First-principles data

## gas-phase ion-pair formation e⁻ + V(NtBu)I3 → V(NtBu)I2⁺ + I⁻ + e⁻
B2GP-PLYP-D3(BJ)//ωB97X-D3(BJ) results
remark: not checked against measurements
E$_{th}$ (thermochemical, 0 K): 7.51 eV

## free-standing HfO$_{2}$ slab (parent phase: monoclinic P21/c, orientation: ($\bar{1}$11), cation layers: 6), with 2 H2O taken up on each face per 44 Å² cell
PBEsol on r²SCAN+rVV10 geometries results
remark: not checked against measurements; sensitive to the arrangement of H
absolute vacuum-level difference between the two surfaces: 0.00 eV

## amorphous Ga-Zn oxide (Ga:Zn = 1:5), Zn atom (bonded to 4 O at 1.90 to 2.09 Å) (the lower in coupling of 2 such), defect-free, quenched sample 5
HSE06 on r²SCAN geometries results
remark: such values missed their lab check; a learned potential made the glass
⁶⁷Zn quadrupole coupling constant (C_Q): -27.6 MHz

## HI(ads) on Ru(0001) at a preadsorbed TMM coverage of 2.9 nm⁻², 1.02 nm² cell, tmm: trimethylenemethane
rev-vdW-DF2 results
r(I–H) within the adsorbate: 1.63 Å

## a Si vacancy near the interface of SiO2 on Si(111), 1.9 Å into the Si from interface 1, at a site bonded to 4 Si
HSE06 hybrid DFT results
remark: one site in one model; this method missed its lab check
isotropic Si-29 hyperfine coupling constant of the atom with the largest spin density, charge state -1: -346.3 MHz

## amorphous Ga2O3, Ga atom (bonded to 5 O at 1.88 to 1.97 Å), defect-free, quenched sample 7
r2SCAN meta-GGA results
remark: such values missed their lab check; a learned potential made the glass
⁷¹Ga quadrupole coupling C_Q (eQV_zz/h): 13.3 MHz
η$_{Q}$: 0.10

## a single Si adatom on Pd(100)
GGA-PBEsol results
remark: the same calculation in r2SCAN+rVV10 missed its lab check on barriers
surface migration energy by the hopping mechanism, easiest direction: 1.739 eV
exchange diffusion barrier with a surface atom: 0.583 eV

## gaseous BMe(OMe)2, name: dimethoxy(methyl)borane
binary-encounter-Bethe (BEB) theory on G0W0 levels//ωB97X-D3(BJ) results
remark: not checked against measurements
σ$_{ion}$ (total, electron impact, 12 eV): 0.131 Å²
σ$_{ion}$ (total, electron impact, 15 eV): 1.21 Å²
σ$_{ion}$ (total, electron impact, 20 eV): 4.20 Å²
σ$_{ion}$ (total, electron impact, 30 eV): 8.92 Å²
σ$_{ion}$ (total, electron impact, 50 eV): 13.1 Å²
σ$_{ion}$ (total, electron impact, 70 eV): 14.2 Å²

## wurtzite zinc(II) oxide, iron at an interstitial site, charge +2, 4 unpaired electrons, no free-carrier scattering, 1e20 defects/cm³, averaged over directions
PBEsol (partly with r²SCAN force constants) + T-matrix and Boltzmann transport results
remark: the same calculation in r2SCAN missed its lab check on dopants that give free carriers; the defect's scattering is probably a little low; leaves out scattering by the defect's spin or reorientation; sensitive to a small gap between the defect's levels
phonon thermal conductivity k$_{ph}$ at 300 K for a Casimir length of 20 nm: 7.69 W/mK
phonon thermal conductivity k$_{ph}$ at 300 K for a Casimir length of 100 nm: 12.8 W/mK
phonon thermal conductivity k$_{ph}$ at 300 K for a Casimir length of 1000 nm: 19.3 W/mK

## w-aluminum nitride, tantalum substitutional on aluminum, charge +1, spin 1/2, about Cs symmetry, nucleus: Al with 4 N at 1.86 to 1.93 Å, 2.99 Å from the atom with the most spin, mean of 2 alike
HSE06 hybrid DFT results
²⁷Al C$_{Q}$: 7.29 MHz
quadrupolar asymmetry parameter η$_{Q}$: 0.69
atomic spin population (Voronoi partitioning): 0.009 electrons
local s-channel spin population (PAW-sphere projection): 0.001 electrons
atomic d spin population ρ$_{d}$ (PAW sphere): 0.002 electrons

## Ni(CO)$_{4}$* on Al/Ni-terminated NiAl(110) precovered with 3.2 CH$_{3}$/nm², 0.94 nm² cell
rev-vdW-DF2 results
remark: this method missed its lab check on clean surfaces; it may split as it lands
ΔΔE_ads vs. clean surface (positive = weaker binding): -0.12 eV

## gas-phase oxidative addition Ru(cod)(CO)2 + SiH2Cl2 → Ru(SiH2Cl)(cod)Cl(CO)2, cod: 1,5-cyclooctadiene
PW6B95-D3(BJ)//ωB97X-D3(BJ) results
remark: the same calculation in ωB97M-V missed its lab check on transition metals' reaction enthalpies
reaction enthalpy ΔH$_{r}$ (298 K): -102.6 kJ/mol

## (10$\bar{1}$0) surface of GaN with one NH$_{2}$ group bonded to each outermost gallium and one hydrogen atom to each outermost nitrogen, band of the antisymmetric Hf-Cl stretch of Cl bonded to Hf (mixed with the skeletal bend at Ga bonded to four N; one mode per cell) at the reacting site after the step N-H* + HfCl4 → N-HfCl3* + HCl, 1.0 nm² cell
rev-vdW-DF2 results
remark: the product may have lower forms; less sure, as it couples to atoms that were held
vibrational frequency in the harmonic approximation: 306 cm^-1

## α-cristobalite SiO2(101) with 4.9 single silanols per nm², Mo atom (in C4H13MoN2O; bonded to 2 N and O, and to O of the surface) of the adsorbed product of the step O-Mo(NMe2)3* + H2O → O-Mo(NMe2)2(OH)* + HNMe2 (earlier: Mo(NMe2)4 binds at O-H and loses NMe2 as HNMe2), coverage 0.61 per nm²
PBEsol ΔSCF on r²SCAN+rVV10 geometries results
remark: its lab check passed, but had no case like this; not fully relaxed in its magnetic state; its calibration, in a metal, may not carry over; the product may have lower forms; less sure for a transition metal in a compound
BE(Mo 3d5/2) relative to E$_{vac}$ of the surface prior to adsorption (single-line experimental calibration): 234.77 eV

## La-substituted polar orthorhombic HfO$_{2}$ with La on 6.25% of cation sites and 1.56% of the O sites vacant to compensate it, (001) film at +2% biaxial strain, one quasi-random Hf30La2O63 cell, uniform polarization reversal with oxygen crossing the cation planes, through Pbcm
DFT-LDA results
remark: not checked against measurements
switching barrier E$_{b}$: 150.2 meV per formula unit
relative energy of the reversed state (initial state = 0, dopants not redistributed): 6.0 meV per formula unit
half of the polarisation reversal 2P_s along the c-axis: 67.6 μC/cm²

## Ir(111) with a (2×2) O adlayer at quarter-monolayer coverage in fcc hollows, band of the C-C stretch of CH bonded to two C and Pt (mixed with the scissor of CH2 bonded to C and Ir; the lower in wavenumber of 2 such; one mode per cell) at the reacting site after the step Pt(MeCp)Me3 → C9H15Pt* + H* (Pt(MeCp)Me3 dissociates at a C-H bond of the ring's methyl), 1.0 nm² cell
r²SCAN+rVV10 results
remark: such values missed their lab check in r2SCAN+rVV10; the product may have lower forms
vibrational frequency in the harmonic approximation: 1420 cm^-1